Calculated properties

We ran DFT (PBEsol) on ScCd2VO6 in P4/mmm (remark: doubtful) and found that its DOS within ~0.2 eV of EF is 0.052 states/eV per atom.